Simulation summary

HSE06, intrinsic part, bands filled at 300 K run on C14 HfAl₂ finished: spin-Hall conductivity (SHC) at the HSE06 level = -1001 ħ/e S/cm, SHC for spin along the spin-current direction (HSE06) = 71 ħ/e S/cm